First-principles data

r²SCAN shifted to the HSE06 gap predicts that TlY2PuO8 (Cmmm) has a threshold energy for direct absorption of 1 per micrometer of 3.08 eV, a calculated absorption onset relative to the band gap of 0.21 eV, a threshold energy for direct absorption of 10 per micrometer of 3.31 eV, an absorption coefficient at 589 nm from direct transitions of 0.00 per μm and an ideal solar cell efficiency for a 0.5 μm thick absorber with direct absorption only of 3.7 %.
r²SCAN+rVV10 shifted to the HSE06 gap gives Sr2TeI2 (P-3m1) a threshold energy for direct absorption of 1 per micrometer of 4.06 eV, a calculated absorption onset relative to the band gap of 0.55 eV, a threshold energy for direct absorption of 10 per micrometer of 4.16 eV, an absorption coefficient at 589 nm from direct transitions of 0.00 per μm and an ideal solar cell efficiency for a 0.5 μm thick absorber with direct absorption only of 0.0 %.